DFT results

Compound & Symmetry & Theory & Remark & ω$_{max}$(Γ) [cm^-1] \\
\hline
Al1 As1 In2 P2 & I-4m2, #119 & LDA & without LO-TO splitting & 402 \\